Simulation summary

T-phase (P42/nmc) Hf0.5Zr0.5O2 (110) film with 2 layers of metal ions and vacuum on both sides, indexing cell 3.6 × 3.6 × 5.2 Å, Hf–Zr alternating-plane order, in-plane strain relaxed, as-cut areas, bare faces; r2SCAN+rVV10 (remark: not checked against measurements; the film left that phase as it relaxed, and what it became depends on the search); lower principal in-plane strain relative to the bulk lattice, positive if tensile: -9.81 %; ε_1, the larger in-plane principal strain relative to bulk (tensile positive): 8.48 %; energy released on relaxing the in-plane lattice parameters: 485.4 meV per cation